DFT-HSE06 run on PbFCl-type lanthanum fluoride sulfide(111) surface, top layer La, then S, from the bulk band edges finished: ionisation energy = 5.01 eV
DFT-r2SCAN run on calcium hafnium sulfide (CaHfS3) in Pnma, #62, (001) facet, top layer 2 S, then S, from the bulk band edges finished: ionisation energy = 6.13 eV
DFT-HSE06 run on C8H10BaN2O7(111) surface in C2/c, #15, top layer 2 H (out of CH4O2), then O, a half layer of H, CH2O2 (out of CH4O2) and H, from the bulk band edges finished: ionisation energy = 7.18 eV
r2SCAN+rVV10 run on ordered Cd0.5Zn0.5Te(31-3) surface in Cm, #8, top layer CdZnTe2, then CdZnTe2, from the bulk band edges finished: ionisation energy = 5.38 eV
DFT-HSE06 run on CaB2O(OH)6·2H2O in P-1, (011) surface, ending in H over H, from the bulk band edges finished: ionisation energy = 7.33 eV
DFT-r2SCAN run on zincblende manganese(II) selenide(110) surface in F-43m, #216, top layer MnSe, then MnSe, from the bulk band edges finished: ionisation energy = 6.09 eV
DFT-HSE06 run on SnVO4(010) surface in Cmmm, #65, top layer O, then SnVO2, from the bulk band edges finished: ionisation energy = 7.47 eV
DFT-HSE06 run on MgBeSi2P4(100) surface in I-4, #82, top layer 2 P, then MgBeSi2, from the bulk band edges finished: ionisation energy = 5.85 eV
DFT-r2SCAN run on Sr3Cu2Sc2O5S2 in I4/mmm, (103) surface, ending in half a plane of Sr over S, from the bulk band edges finished: ionisation energy = 3.56 eV
DFT-HSE06 run on La3ZnAlS7(10-10) surface in P63, #173, top layer a half layer of Zn, then S, from the bulk band edges finished: ionisation energy = 6.11 eV
DFT-HSE06 run on Gd2MoO6(110) surface in C2/c, #15, top layer O, then O, O, Mo, 2 O, Gd and O, from the bulk band edges finished: ionisation energy = 8.61 eV
DFT-HSE06 run on Ag2HgSnSe2S2(001) surface in C2, #5, top layer a half layer of Hg, then Se, from the bulk band edges finished: ionisation energy = 5.84 eV
DFT-r2SCAN run on LuTa3O9(10-2) surface in P21/m, #11, top layer 2 O, then 2 O and O, from the bulk band edges finished: ionisation energy = 7.96 eV
r2SCAN+rVV10 run on CuHgSCl in Pmma, (010) surface, ending in CuCl over HgS, from the bulk band edges finished: ionisation energy = 5.74 eV
DFT-r2SCAN run on HgBeSe2(101) surface in I-42d, #122, top layer a half layer of Hg, then Se, from the bulk band edges finished: ionisation energy = 5.88 eV
r2SCAN+rVV10 run on anti-K2NiF4-type Ba4As2O(001) surface, top layer Ba, then As, from the bulk band edges finished: ionisation energy = 3.25 eV
DFT-HSE06 run on Cu3PSe2S2 in Pmn21, (100) surface, ending in S over 2 Cu, from the bulk band edges finished: ionisation energy = 6.33 eV
DFT-HSE06 run on Ag5(PO4)Se(101) surface in P4/nmm, #129, top layer 2 O, then O, from the bulk band edges finished: ionisation energy = 6.11 eV
DFT-r2SCAN run on Ge2SiO6 in C2/c, (100) surface, ending in half a plane of Ge2O2 over 2 O, from the bulk band edges finished: ionisation energy = 7.99 eV
DFT-r2SCAN run on AgPdZr2F11(100) surface in C2/m, #12, top layer F, then F and 2 F, from the bulk band edges finished: ionisation energy = 7.33 eV
DFT-HSE06 run on Ag2Ga2TeSe3(110) surface in C2, #5, top layer Se, then Ga, from the bulk band edges finished: ionisation energy = 6.00 eV
DFT-HSE06 run on Cu3POSe3(010) surface in Cm, #8, top layer Cu, then Se, from the bulk band edges finished: ionisation energy = 5.71 eV
DFT-r2SCAN run on Ca3Si8P14(010) surface in P21/c, #14, top layer 3 P, then 3 Si, from the bulk band edges finished: ionisation energy = 5.22 eV
DFT-HSE06 run on LaAsS3 in Pna21, (010) surface, ending in S over 2 S, from the bulk band edges finished: ionisation energy = 4.78 eV